Computed values

crystal; symmetry; system; method; remark; result
GeBi2Sb2Te7; P3m1, #156; S_Te (site 5 of 7), 1 in 21; rev-vdW-DF2; doubtful; substitutional energy -0.21 eV
Ti2VC2N; I4mm, #107; (110)-oriented surface, 4.2 Å film; GGA-PBEsol; -; "⟨d_NN⟩ 2.022 angstrom; z_max − z_min of the slab's atomic positions 2.219 angstrom; minimum nearest-neighbour distance 1.973 angstrom"
AlGa2N3; P-3m1, #164; -; PET-OMAD-S (machine-learned potential); -; ΔH_f -0.57 eV atom⁻¹
ordered In0.2Al0.8P0.6As0.4; R3m, #160; (11-20)-oriented surface, 8.0 Å film; GGA-PBE; -; ionization energy 5.48 eV
TiNbB4; P-3m1, #164; neutral V_Nb, 54-atom cell, from the pure elements; r²SCAN; -; defect formation energy 2.26 eV
cubic niobium carbide; -; (001)-oriented surface, 9.0 Å film; GGA-PBE; -; "⟨d_NN⟩ 2.144 angstrom; z_max − z_min of the slab's atomic positions 6.799 angstrom; minimum nearest-neighbour distance 2.048 angstrom"
Na3BiO4; I-42m; (100) surface, 5.2 Å film; r²SCAN; -; "⟨d_NN⟩ 2.067 angstrom; z_max − z_min of the slab's atomic positions 4.239 angstrom; minimum nearest-neighbour distance 1.974 angstrom"
Ga3Al3As2PSb3; P31m; (10-10) surface, 12.5 Å film; GGA-PBE; -; electron affinity χ 4.06 eV